DFT results

compound; space group; theory; result
monoclinic Cd2 O4 S1; P2/c; revPBE; computed smallest direct gap 2.511 eV
CuTaRuCo5; Pmm2; GGA-PBEsol; formation energy 0.0 eV per atom